Calculated properties

Rh_2 cluster on hydroxylated α-Al<sub>2</sub>O<sub>3</sub>(0001) with 15.3 bridging OH groups per nm², not reacted with the substrate / rev-vdW-DF2 (remark: the same calculation in r2SCAN+rVV10 missed its lab check) / energy of the heaped or upright form less the flat-lying form: -0.28 eV
amorphous SiO<sub>2</sub> surface model (OH coverage = 4.1 nm⁻²), band of the O-H stretch of hydrogen-bonded OH bonded to Si (the 3rd highest in wavenumber of 3 such; one mode per cell) at the reacting site before the step O-H* + HfCl4 → O-HfCl3* + HCl, lateral cell size 1.5 nm² / DFT (PBEsol) (remark: such values missed their lab check in r2SCAN+rVV10; one small patch, and a learned potential made the glass) / harmonic frequency ω: 3269 cm⁻¹
HfO<sub>2</sub>(-111) (monoclinic, clean surface), surface Hf atom (bonded to 6 O, and to S of the adsorbate; 1.3 Å below the adsorbate-free surface's top heavy atom) beside reacted H2S (split into SH (on Hf) and H (on O)), adsorbed at an areal density of 0.76/nm² / PBEsol ΔSCF on r2SCAN+rVV10 geometries (remark: its lab check passed, but had no case like this; its calibration, in a metal, may not carry over; other products may be lower; less sure for a transition metal in a compound) / Hf 4f7/2 core-level binding energy (CLBE, from the surface's pre-adsorption vacuum level, aligned to one measured peak): 21.14 eV
wurtzite AlN co-doped with B (12.5% of cation sites) and La (12.5% of cation sites), unstressed, disorder represented by a single Al<sub>36</sub>B<sub>6</sub>La<sub>6</sub>N<sub>48</sub> quasirandom cell / r2SCAN meta-GGA (remark: the same calculation in HSE06 missed its lab check) / calculated energy gap (counting any defect levels): 2.74 eV
hydroxylated m-ZrO<sub>2</sub>(-111) slab carrying 4.5 bridging OH per nm², reaction Zr(NMe2)4 → Zr(NMe2)3* + NMe2* (Zr(NMe2)4 = tetrakis(dimethylamido)zirconium) at a full inhibitor layer of (dimethylamino)trimethylsilane (bound by SiMe3(NMe2) + H* → SiC3H9* + C2H7N; 3.0 per nm²), lateral cell area: 1.33 nm² / optB88-vdW//r2SCAN+rVV10 (remark: not checked against measurements; other bonds change too) / reaction energy before product desorption, relative to the separated reactants: 0.94 eV
the gas-phase reaction Ag(OMe) → Ag + OMe / CCSD(T)//PBE0-D3(BJ) (remark: not checked against measurements) / BDE at 298 K: 176.0 kJ/mol
reaction Al(hfac)I2* → AlI2* + hfac* on Al-terminated θ-CuAl2(001), hfac: hexafluoroacetylacetonate / r2SCAN+rVV10//rev-vdW-DF2 (remark: the same calculation in rev-vdW-DF2 missed its lab check) / transition-state level on the energy profile, with the gas-phase reactant as zero: -2.26 eV
wurtzite GaN doped with 8.33% In on the cation sites, (0001) monodomain film, in-plane biaxial strain +1%, a single quasi-random Ga<sub>44</sub>In<sub>4</sub>N<sub>48</sub> configuration / r2SCAN+rVV10 (remark: this method missed its lab check) / effective thin-film piezoelectric coefficient d<sub>33</sub>,f (substrate-clamped, along the surface normal): 2.67 pm/V
aluminum nitride (AlN), Al<sub>N</sub>, charge +3, spin 1/2, about C1 symmetry, nucleus: Al with 3 N at 1.79 to 1.94 Å and 1 Al at 2.31 Å, 2.31 Å from the atom with the most spin / PBEsol on HSE06 geometries (remark: this charge is never the stable one; the isotropic part lacks core polarization) / ²⁷Al isotropic hyperfine coupling constant: 103 MHz / ²⁷Al anisotropic hyperfine constant b (A∥ = a + 2b): 21.4 MHz
amorphous Si<sub>3</sub>N<sub>4</sub> with 4.3×10¹⁴ cm⁻² NH<sub>2</sub> and 4.3×10¹⁴ cm⁻² NH, reaction RuO4 → RuO4* (in which the surface's Si-N bond parts) at a full inhibitor layer of CF3COOH (bound by CF3COOH + NH2* → C2O2F3* + NH3; 3.4 per nm²), less one molecule per cell,, in-plane cell area 1.16 nm², pressure of the gas 10 Pa / transition-state theory on rev-vdW-DF2//r2SCAN+rVV10 (remark: not checked against measurements; a lower path may exist; a structure isn't fully relaxed; from a constrained structure, not a true saddle; its edge-sharing tetrahedra may be unusually reactive; one patch of a glass that a learned potential made; the final products' energy is unknown; the slab has a lower form; with estimated vibrations) / lg(r<sub>net</sub> / s⁻¹) per site, competing pathways excluded, T = 150 °C: -50.3 / lg(r<sub>net</sub> / s⁻¹) per site, competing pathways excluded, T = 250 °C: -40.5 / lg(r<sub>net</sub> / s⁻¹) per site, competing pathways excluded, T = 350 °C: -33.9
SiO<sub>2</sub> on strained Si<sub>0.75</sub>Ge<sub>0.25</sub>(001), lattice-matched in-plane to Si, Si dangling bond (backed by two Si and one Ge, a centre of the Pb family) near the interface, 0.9 Å into the Si0.75Ge0.25 from interface 1, Fermi level at the VBM of Si0.75Ge0.25, against H2 molecules / r2SCAN meta-GGA (remark: one site in one model; not checked against measurements) / ΔE<sub>f</sub> (q = +1) from the H-terminated site: 1.39 eV / ΔE<sub>f</sub> (q = 0) from the H-terminated site: 1.11 eV / ΔE<sub>f</sub> (q = -1) from the H-terminated site: 1.44 eV
splitting of SiH<sub>3</sub>CH<sub>3</sub>* into CH<sub>3</sub>* + SiH<sub>3</sub>* on the mixed nickel/silicon-terminated NiSi(111) surface / RPBE//rev-vdW-DF2 (remark: not checked against measurements) / ΔE of reaction with adsorbates at infinite separation: -1.14 eV
the aqueous cleavage of the Hf-O bond of Hf(OH)3-OHf(OH)3 (a cluster model of HfO2) by oxalic acid, 3 further explicit waters, etchant at 1 mol/L, a path on which the metal first binds the new group / r2SCAN-D4/SMD//B3LYP-D4 (remark: this method missed its lab check; the change with temperature is unreliable; rough, as its top isn't a saddle; the metal has fewer neighbors than in many solids, so may react far more easily than its film; the metal may hold too few waters; ωB97M-V's barriers on metals are below measured ones; forms with a further bridge, which can be much lower, were left out) / log10 of the reaction rate per bond in 1/s from the Eyring equation at 80 °C with 1 M etchant: 3.6
otherwise clean Si(001)-2×1, reaction H* + H* → H2(g) (recombinative desorption) at neighbouring atoms of two dimers in one row (Si-H and Sn-H), 2.36 nm² cell / RPBE//r2SCAN+rVV10 (remark: not checked against measurements; a state with two lone dangling bonds may have a lower, spin-polarized form) / energy of reaction to the separated products: 0.45 eV / pre-desorption reaction energy (to adsorbed products): 0.76 eV
bare Cu(111), reaction Hf(MeCp)2Me(OMe) → C14H19HfO* + H* (by C-H scission; Hf(MeCp)2Me(OMe) = methoxo(methyl)bis(methylcyclopentadienyl)hafnium), 1.48 nm² cell / optB88-vdW//r2SCAN+rVV10 (remark: not checked against measurements) / ΔE<sub>r</sub> for forming the adsorbed products from the non-interacting reactants, with the surface annealed: -0.60 eV
Se-site F in free-standing 1T-SnSe<sub>2</sub> single layer / dielectric-dependent range-separated hybrid r2SCAN (remark: a shallow level, mostly set by the cell's size; depends on the cell's size; such values missed their lab check) / donor level (+/0) above E<sub>v</sub>: 1.61 eV / donor ionization energy (+/0): 0.76 eV / Fermi-level position of the +1/0 charge-state transition, with the vacuum level as zero: -5.44 eV
gas-phase reaction In(iPr-fmd)3 + NH3 → In(NH2)(iPr-fmd)2 + HiPr-fmd, iPr-fmd: N,N'-diisopropylformamidinato / PBE0-D3(BJ) (remark: not checked against measurements; the saddle lies below the separated products; the barrier from the reactants' complex may be much higher) / one-step activation enthalpy at 298 K relative to the separated reactants: -8.2 kJ/mol / ΔS<sub>act</sub> at 298 K, 1 bar (one step, reactants at infinite separation): -139 J/(mol K)
Ce-doped t-ZrO<sub>2</sub> (P42/nmc, 9.38% Ce on cation sites), unstressed, disorder represented by a single Zr<sub>29</sub>Ce<sub>3</sub>O<sub>64</sub> quasirandom cell / DFT-LDA (remark: not checked against measurements) / direction-averaged optical permittivity: 5.84
acid hydrolysis of the B–O bond in the B<sub>2</sub>O<sub>3</sub> cluster model B(OH)<sub>2</sub>-OB(OH)<sub>2</sub> by aqueous H<sub>3</sub>O⁺, 3 extra explicit H2O, [etchant] = 1 M, associative pathway / DLPNO-CCSD(T)/CBS//B3LYP-D4 plus ωB97M-V/SMD solvation (remark: this method missed its lab check; probably too high, as the hydronium must stay beside the bond) / Δ‡G at 25 °C (greatest increase from the reactants or any preceding local minimum): 69.3 kJ/mol / log10 of the reaction rate per bond in 1/s from the Eyring equation at 25 °C with 1 M etchant: 0.7
melt-quenched amorphous InGaZnO<sub>4</sub> (quench rate 270 K/ps), O atom (bonded to 2 Ga and 2 Zn; 2.99 Å from the defect) at interstitial H (charge -1; as a hydroxyl; nearest metals Ga at 2.2 Å, Ga at 2.3 Å, Ga at 2.6 Å, Zn at 2.7 Å and Ga at 2.8 Å) / r2SCAN meta-GGA (remark: such values missed their lab check; a learned potential made the glass; metals trap two of the electrons, and in HSE06 such forms are almost never as stable as charge +1; includes a lasting rearrangement of the glass) / ¹⁷O quadrupole coupling constant (C_Q): -3.47 MHz / η<sub>Q</sub>: 0.50
amorphous ternary oxide containing indium and zinc in a mole ratio of 1 to 5, O atom (bonded to 4 Zn; 3.14 Å from the defect) at an O vacancy (charge 0; the missing O was bonded to 1 In and 4 Zn; nearest metals Zn at 1.7 Å, Zn at 1.7 Å, In at 2.3 Å, Zn at 2.3 Å and Zn at 2.4 Å) / HSE06 on r2SCAN geometries (remark: such values missed their lab check; a learned potential made the glass; it may ionize in a larger cell; the sign means little, as η is near 1) / ¹⁷O quadrupole coupling constant (C_Q): 2.47 MHz
hydrogenated amorphous silicon, with 10% H (modelled as H12Si108), one N2 molecule, at one cell's lowest site, centred 2.35 Å from the nearest atom of the undisturbed glass, closest contact N to H 2.35 Å / PBE0-D3(BJ) on r2SCAN+rVV10 geometries (remark: not checked against measurements; a learned potential made the glass; for the intact gas, which may also react with the glass) / binding energy of the dissolved species in the host (free gas as zero, negative if bound): 0.00 eV
fluorinated silicate glass (SiOF) containing 7 at.% F (Si<sub>36</sub>F<sub>8</sub>O<sub>68</sub> cell), reaction Si-F + HF → Si-F + HF of one molecule with one Si-F bond, at one 1.58 Å bond picked for a low transition state, with the attacked Si bonded to F at 1.58, O at 1.60, O at 1.61 and O at 1.61 Å, and the leaving F to Si at 1.58 Å, the 2nd of 2 such / transition-state theory on r2SCAN+rVV10 (remark: not checked against measurements; the glass is a bond-switching model; no tunnelling or back reaction) / base-10 logarithm of the ZPE-inclusive rate prefactor in s⁻¹ at 25 °C: 13.0 / log₁₀ of the elementary-step rate constant in s⁻¹ once the molecule has reached the bond, at 400 °C: 0.9 / log10 of the reaction rate per bond in s⁻¹ at 400 °C, in equilibrium with the gas at 1 bar: -2.1 / base-10 logarithm of the ZPE-inclusive rate prefactor in s⁻¹ at 400 °C: 12.2 / log₁₀ of the elementary-step rate constant in s⁻¹ once the molecule has reached the bond, at 900 °C: 5.4 / log10 of the reaction rate per bond in s⁻¹ at 900 °C, in equilibrium with the gas at 1 bar: 1.3
[1-10] asymmetric tilt Σ3 (110)/(114) GB of C (diamond structure) / DFT (PBEsol) (remark: not checked against measurements; may depend on the cell's size) / work of separation: 8.82 J/m2